First-principles data

Within PET-OMat-S (machine-learned potential), the (100) face of Zn$_{2}$BaSb$_{2}$ (space group P4/nmm, #129) (7.6 Å film) is found to have a surface energy per unit area of 0.3 J m⁻².